Calculated properties

Pd3Al intermetallic (space group P4/mbm), neutral vacant Pd site (Va_{Pd}) (13-fold site), 32-atom cell
functional: DFT-r2SCAN
mean density of states in a window of roughly ±0.4 eV centred on EF: 0.502 states/eV per atom

Ni3Zn4 intermetallic (space group P63/m), Au atom occupying a Zn lattice site (Au_{Zn}) (next to 9 Ni and 3 Zn), 1 in 16
functional: DFT-PBEsol
mean density of states in a window of roughly ±0.4 eV centred on EF: 0.608 states/eV per atom

W2RhAl5 (space group P4/mmm)
functional: SCAN
mean density of states in a window of roughly ±0.4 eV centred on EF: 0.560 states/eV per atom

TaIr4Al5 intermetallic (space group P4/mmm), Ga atom occupying an Al lattice site (Ga_{Al}) (site 2 of 3), 1 in 20
functional: r2SCAN+SOC
mean density of states in a window of roughly ±0.4 eV centred on EF: 0.243 states/eV per atom

orthorhombic Cu3AsS4, Se atom occupying an As lattice site (Se_{As}), 1 in 4
functional: DFT-PBEsol
mean density of states in a window of roughly ±0.4 eV centred on EF: 0.336 states/eV per atom

Ti3ZnAl2 intermetallic (space group P4/mmm), Pb atom occupying an Al lattice site (Pb_{Al}), 1 in 18
functional: DFT (LDA)
mean density of states in a window of roughly ±0.4 eV centred on EF: 0.929 states/eV per atom

Sc3C2Sb (space group P63/mmc)
functional: r2SCAN-L
mean density of states in a window of roughly ±0.4 eV centred on EF: 0.560 states/eV per atom

cadmium germanide (Cd2Ge) (space group Fm-3m)
functional: SCAN
mean density of states in a window of roughly ±0.4 eV centred on EF: 0.244 states/eV per atom

Ti3TaAl8 intermetallic (space group Amm2), neutral vacant Ti site (Va_{Ti}) (site 1 of 3), 36-atom cell
functional: DFT-PBEsol
mean density of states in a window of roughly ±0.4 eV centred on EF: 0.448 states/eV per atom

WPt9In2 intermetallic (space group P4/mmm), neutral vacant Pt site (Va_{Pt}) (site 2 of 4), 24-atom cell
functional: TASK
mean density of states in a window of roughly ±0.4 eV centred on EF: 0.439 states/eV per atom

Nb3Rh (space group Pm-3n), Au substituting for Rh, 6.25% Au
functional: DFT-PBEsol
mean density of states in a window of roughly ±0.4 eV centred on EF: 0.908 states/eV per atom

CaFe2SiP (space group I4mm)
functional: MS1
mean density of states in a window of roughly ±0.4 eV centred on EF: 0.710 states/eV per atom

W3NbS3Se5 (space group P3m1)
functional: DFT-r2SCAN
mean density of states in a window of roughly ±0.4 eV centred on EF: 0.246 states/eV per atom

Mn3Al4 (space group I4/mmm), Zn substituting for Mn (8-fold site), 1 in 15
functional: DFT-r2SCAN
remark: doubtful: the cells may be in different spin or electronic states, so their differences needn't come from the stated change
mean density of states in a window of roughly ±0.4 eV centred on EF: 0.510 states/eV per atom
spin polarization around the Fermi energy: -40.49 %
net μ_spin per cell: 42.67 μ_B

MgZr6Al intermetallic (space group P4/mmm)
functional: BLYP
mean density of states in a window of roughly ±0.4 eV centred on EF: 0.999 states/eV per atom

Zr3GeS2Se6 (space group P1)
functional: DFT (LDA)
mean density of states in a window of roughly ±0.4 eV centred on EF: 0.349 states/eV per atom